Relaxed structures from a DFT study of the aqueous cleavage of the Si-Br bond of Si(SiH3)3-Br (a cluster model of silicon after a halogen's etch) by acid hydrolysis with H3O⁺; 2 further explicit waters

They can include metastable forms and fragments. Learned potentials proposed many of the starting structures.

The reactants' complex (1 Br, 16 H, 3 O and 4 Si atoms, charge +1, singlet), relaxed in B3LYP-D4 in a continuum of water:
24
pbc="F F F"
Si -1.177 -0.935 2.984
Si -0.878 0.587 1.221
Si -2.074 0.126 -0.745
Si 1.274 1.501 1.01
Br -2.042 2.448 2.024
O 1.562 -1.056 -2.218
O 0.664 -1.74 0.052
O 1.127 1.345 -2.852
H -2.633 -1.166 3.165
H -0.503 -2.233 2.734
H -0.628 -0.329 4.225
H -1.809 1.211 -1.728
H -3.523 0.125 -0.417
H -1.707 -1.177 -1.35
H 2.281 0.519 0.541
H 1.213 2.637 0.056
H 1.679 2.017 2.344
H 1.182 -1.335 -1.292
H 1.147 -1.616 -2.898
H 1.348 -0.058 -2.439
H 0.078 -2.512 -0.01
H 1.382 -2.01 0.649
H 0.259 1.696 -2.59
H 1.777 1.955 -2.465

The products' complex (1 Br, 16 H, 3 O and 4 Si atoms, charge +1, singlet), relaxed in B3LYP-D4 in a continuum of water:
24
pbc="F F F"
Si 1.213 -2.359 -1.61
Si -0.268 -1.238 -0.172
Si -1.076 -2.598 1.57
Si -1.93 -0.026 -1.313
Br -0.714 1.26 2.986
O 1.571 2.033 -0.672
O 0.764 -0.03 0.636
O 0.055 3.443 0.861
H 2.248 -3.072 -0.821
H 1.861 -1.379 -2.518
H 0.421 -3.333 -2.403
H -1.41 -3.914 0.967
H -2.287 -2.014 2.192
H -0.007 -2.769 2.586
H -1.285 0.93 -2.249
H -2.767 -0.987 -2.075
H -2.772 0.717 -0.344
H 2.523 2.235 -0.658
H 1.167 0.73 0.078
H 1.305 2.031 -1.609
H -0.204 2.791 1.601
H 0.366 0.397 1.481
H 0.695 2.959 0.218
H 0.53 4.194 1.269

An intermediate (1 Br, 16 H, 3 O and 4 Si atoms, charge +1, singlet), relaxed in B3LYP-D4 in a continuum of water:
24
pbc="F F F"
Si 3.178 0.996 -0.909
Si 0.941 0.592 -0.335
Si -0.518 -0.283 -1.947
Si 0.205 1.103 1.83
Br 1.576 -1.765 0.427
O 0.474 2.672 -0.922
O -3.132 -1.367 1.258
O -1.351 -3.039 1.214
H 3.628 -0.042 -1.871
H 3.352 2.337 -1.528
H 4.009 0.917 0.319
H -1.559 -1.101 -1.276
H -1.182 0.794 -2.726
H 0.253 -1.148 -2.875
H -0.776 0.084 2.276
H 1.377 1.081 2.742
H -0.431 2.446 1.891
H -0.482 -2.636 0.949
H -0.441 2.974 -0.784
H 0.697 2.939 -1.83
H -2.931 -0.69 1.928
H -3.172 -0.89 0.41
H -2.144 -2.262 1.216
H -1.568 -3.713 0.543
